Simulation summary

With r2SCAN, we obtain for Ni2La2O3N (Fmmm) a net magnetic moment of 0.17 μB/atom.
Calculations on Mn3HgTe4 (Pm) with HSE03 (remark: not the ground state) yield a net magnetic moment of 1.87 μB/atom.
Calculations on MoZrS2Te2 (P-6m2) with LDA yield a net magnetic moment of 0.00 μB/atom.
With HSE06, we obtain for Mn3HgS3Te (Pmm2) (on the lattice of Mg3HgS3Te) a net magnetic moment of 1.88 μB/atom.
Calculations on CrKO2 (Cmcm) with PBEsol+U yield a net magnetic moment of 0.00 μB/atom.
Calculations on Cd3Ti4 (P6/mmm) with r2SCAN (remark: doubtful) yield a net magnetic moment of 0.01 μB/atom.
With AM05, we obtain for AlRu3 (Fm-3m) a net magnetic moment of 0.32 μB/atom.
Calculations on VNbW2Te8 (Imm2) with LDA yield a net magnetic moment of 0.12 μB/atom.